Computed values

| compound | case | functional | remark | nuclear quadrupole coupling constant C_Q of ²H [MHz] | asymmetry η_Q of the quadrupole coupling tensor |
|---|---|---|---|---|---|
| amorphous In-Ga-Zn-O (In:Ga:Zn = 1:1:2) | H atom (neighbours Zn at 1.65 Å (which has 3 O), Ga at 1.73 Å (4 O); nearest O at 2.43 and 2.55 Å) at interstitial H (charge -1; as H on metal; nearest metals Zn at 1.6 Å, Ga at 1.7 Å, Ga at 3.5 Å, In at 3.5 Å and In at 3.6 Å) | HSE06 on r²SCAN geometries | such values missed their lab check, which had only other elements; a learned potential made the glass; usually not the lowest form at this charge | 0.087 | 0.11 |
| non-crystalline In-Zn oxide of metal composition In:Zn = 1:1 | H atom (neighbours Zn at 1.58 Å (which has 2 O), In at 2.15 Å (5 O), In at 2.42 Å (4 O); nearest O at 2.51 and 2.52 Å) at an O vacancy with one H 2.0 Å away (charge -1; as H on metal; the missing O was bonded to 1 In and 3 Zn; the metals nearest to the vacant site are In at 1.6 Å, Zn at 1.9 Å, Zn at 2.1 Å, Zn at 2.6 Å and Zn at 3.3 Å) | HSE06 on r²SCAN geometries | such values missed their lab check, which had only other elements; a learned potential made the glass; it may ionize in a larger cell; metals trap two of the electrons, and in HSE06 such forms are almost never as stable as charge +1 | 0.073 | 0.11 |